Simulation summary

| Compound | Space group | Case | Theory | Remark | Result |
|---|---|---|---|---|---|
| trigonal BaAl2Ti2O8 | P-3 | - | the study of doping limits (r²SCAN, against HSE06's band edges) | - | p-type doping limit above the valence-band top 2.44 eV |
| weberite-type Na2NiCrF7 | - | - | HSE06 hybrid DFT | - | theoretical least direct gap 5.46 eV; density 3.50 g/cm³; energy above competing phases -2 meV/atom |
| orthorhombic Ba3FeSbO7 | Cmcm | - | r²SCAN+U | - | largest atomic moment 3.92 μB; magnetisation 0.00 T; lead of parallel spins over the best other order -28 meV per magnetic atom |
| orthorhombic Mn5Ga3 | Cmmm | - | r2SCAN meta-GGA | - | density 7.07 g/cm³; energy above competing phases 20 meV/atom; cohesive energy 3.26 eV/atom; states at Fermi level 0.59 per eV per atom |
| trigonal HfMnSb2 | P-3m1 | - | r2SCAN meta-GGA | - | bulk modulus 67 GPa |
| tetragonal La2MoO6 | I4_1/acd | - | r²SCAN+U | - | net moment 0.00 μB/atom |
| tetragonal CaZr2Rh3(001) surface | P4/mmm | - | r2SCAN meta-GGA | - | adsorption energy of H2O by r2SCAN -0.79 eV; adsorption energy of NH3 by r2SCAN -0.64 eV; adsorption energy of H2O less that of NH3 by r2SCAN -0.154 eV |
| monoclinic Ti4TaC4 | C2/m | - | r2SCAN meta-GGA | - | shear modulus 165 GPa; Young's modulus 398 GPa |
| monoclinic Sr4AlSn5O16 | Cm | - | r2SCAN meta-GGA | - | bulk modulus 99 GPa |
| Cs2K2TeO5 | P42/mnm | interstitial Ni | r2SCAN meta-GGA | with the framework broken | binding energy of one added Ni atom -1.56 eV |
| V5Se4 | C2/m | (20-1) surface | r2SCAN meta-GGA | - | adsorption energy of whole NH3 in r2SCAN -1.22 eV |
| Ba2MnGe2O7 | P-421m | - | r2SCAN meta-GGA | - | elongation of the equilibrium shape 1; flatness of the equilibrium shape 1.27; share of the equilibrium shape on its main form of face 39 %; mean surface energy of the equilibrium shape 0.87 J/m²; formation energy of a 5 nm particle -2.307 eV per atom; sphericity of the equilibrium shape 0.95 |
| Sr4Nb2O9 | P63/m | neutral Nb vacancy, Nb-rich | r2SCAN meta-GGA | - | defect formation energy 13.62 eV |
| tetragonal KClF4 | I4/mcm | - | r²SCAN+rVV10 | - | volume 16.1 Å³/atom |
| orthorhombic ZrPdGe(210) surface | Pnma | - | r2SCAN meta-GGA | - | adsorption energy of whole H2 in r2SCAN -0.33 eV |
| orthorhombic Rh6AgIn5(021) surface | Cmmm | - | r2SCAN meta-GGA | - | work function 4.48 eV |